Compound; Space group; Case; Theory; Remark; Result
Bi3AsTe3S3; P1, #1; temperature: 300; Boltzmann equation in r2SCAN+rVV10; -; "lattice thermal conductivity (κxx + κyy + κzz)/3 at 300 K (r2SCAN, BTE) 1.17 W m-1 K-1; lattice thermal conductivity along the least conductive direction at 300 K (dispersion-corrected r2SCAN) 0.455 W m-1 K-1; max-to-min anisotropy ratio of the phonon thermal conductivity at 300 K from r²SCAN BTE calculations 3.53; average frequency-normalised phonon broadening at 300 K from r2SCAN including dispersion interactions 3.2 %; relative coherence contribution to the lattice thermal conductivity at 300 K (BTE, r2SCAN) 8.69 %"
Sn3O4 (tritin tetraoxide); P21/c, #14; -; r2SCAN; -; formation energy per atom -1.59 eV atom⁻¹
Zr4GaC3; P63/mmc; -; r2SCAN; -; "rms group velocity of electrons at the Fermi energy 5.67 10⁵ m/s; plasma energy along the a direction 3.73 eV; b-axis plasma energy ħω_p 3.73 eV; ħω_p,c 1.17 eV"
Cs2KMoCl6; Fm-3m, #225; -; HSE06 with independent particles, at long wavelengths; -; "zero-frequency IPA birefringence from the HSE06 band structure 0.001; static refractive index (HSE06, independent-particle approximation) 1.68"
Tb3In5S12; P21/m, #11; -; HSE06; without LO-TO splitting; ω_max(Γ) 370 cm⁻¹
Hf2IrN2; I4/mmm, #139; -; r2SCAN; -; formation energy per atom -1.61 eV atom⁻¹
Co19Si8B4; C2, #5; -; r2SCAN; -; "shear modulus of elasticity 106 GPa; modulus of elasticity in tension 277 GPa"
KC2O2N5; P-1, #2; -; r2SCAN; -; net spin moment 0.00 μ_B/atom
Sr2CaTeO6; P21/c, #14; -; r2SCAN; -; "κ_lat along the a axis at 300 K from the phonon Boltzmann equation in r2SCAN 2.64 W m-1 K-1; b-axis lattice thermal conductivity at 300 K from the Boltzmann transport equation with r2SCAN 2.50 W m-1 K-1; lattice thermal conductivity along [001] at 300 K obtained by solving the BTE with r2SCAN force constants 2.86 W m-1 K-1; mean free path above which phonons carry half of the heat at 300 K (Boltzmann transport, r²SCAN) 27.9 nm; isotopically pure average lattice thermal conductivity at 300 K (r2SCAN, BTE) 2.70 W m-1 K-1; 4ph scattering rate Γ_4ph normalised by the total rate for heat-carrying modes at 300 K (BTE with r2SCAN force constants) 12.0 %"
Tb2NiMnO6; P21/c, #14; -; r2SCAN+U, at 300 K with vibrations; -; r2SCAN+U volume at 300 K including vibrational effects 11.02 Å³ per atom
NaLaMgWO6; C2/m; -; r2SCAN; -; "ρ 6.44 g/cm^3; formation energy ΔEcp relative to the most competing phases -22 meV/atom; cohesion energy 6.08 eV atom⁻¹"
AlSiCN; P3m1, #156; -; r2SCAN; -; "maximum thickness-mode coupling k_t² for longitudinal bulk acoustic waves 2.4 %; piezoelectric charge coefficient d33 along the direction of its maximum 2.6 pC/N; largest e33 over all crystal orientations 1.01 C/m2; max. clamped-film piezoelectric constant e31,f 0.60 C/m2; largest g33 over all crystal orientations 27.2 mV m/N; max. harvester FoM e31,f²/ε 4.4 GPa"
KSnO2; P21/c; -; r2SCAN+rVV10, averaged at 300 K; -; average hole effective mass 3.14 m0
CeMg2Si2-type BaPd2As2; -; -; r2SCAN+rVV10; -; bulk modulus B 63 GPa
Ti7Sn3H2; Cmmm, #65; -; PBEsol; -; net spin moment 0.00 μ_B/atom
ordered CdTe0.75Se0.25; Pmm2, #25; -; HSE06; -; theoretical minimum vertical gap between the valence and conduction bands 1.39 eV
PbPr2Se4; I-42d, #122; -; HSE06; -; "high-frequency dielectric constant 9.70; wavenumber of the lowest optical phonon at the Γ point 29 cm⁻¹; highest optical phonon frequency for q → 0 including the nonanalytic term 202 cm⁻¹"
Ti3GeN2; P63/mmc; -; r2SCAN; -; "r2SCAN pairing gap variation over the Fermi surface, with spin-orbit correction if any 54 %; clean-limit London penetration depth 67 nm; ξ_clean (r²SCAN, incl. spin-orbit coupling correction, if any) 108 nm; λ⟨ω²⟩ (r2SCAN, with any SOC correction) 857 meV²; ω_log (r2SCAN, with any SOC correction) 31.3 meV"
RbSO2F (rubidium fluorosulfite); P21/m, #11; -; r2SCAN+rVV10; -; theoretical E_gap 4.54 eV
columbite-type zinc metavanadate; -; -; derived from AMSET without the carriers' screening of phonons (r2SCAN's bands fitted to HSE06's, with spin-orbit coupling), and from the phonons' Boltzmann equation (r2SCAN); -; peak n-type ZT at 900 K with the lattice thermal conductivity scaled from 300 K 0.076
Cd2OSe; I-42d, #122; -; r2SCAN; -; "ρ 6.16 g/cm^3; formation energy ΔEcp relative to the most competing phases 84 meV/atom; cohesion energy 2.80 eV atom⁻¹"
inverse spinel magnesium indate; Imma, #74; -; r2SCAN; -; bulk modulus B 156 GPa
CaIr2P2; P3221, #154; temperature: 600, bands: hse06, doping: 19; Boltzmann transport at a constant relaxation time (r2SCAN's bands fitted to HSE06's, with spin-orbit coupling); -; "CRTA Seebeck coefficient α at 600 K for 10¹⁹ cm⁻³ electron doping -484 uV/K; m*_cond (10¹⁹ electrons/cm³, 600 K) 1.11 m0; Nv*K* for 10¹⁹ electrons/cm³ at T = 600 K 3.0; n-type PF_max (600 K, τ = 10 fs) 35.7 μW/(cm K²); n-type PF_max (best axis, 600 K, τ = 10 fs) 49.0 μW/(cm K²); n-type power factor anisotropy at 600 K (best-axis peak over worst-axis value at the same doping) 1.7"
ordered SnSe0.5S0.5; Pmc21, #26; -; phonons at Γ and the response to a field (r2SCAN+rVV10); -; "static permittivity entered in the AMSET transport calculation 30.0; effective polar optical phonon energy 25 meV"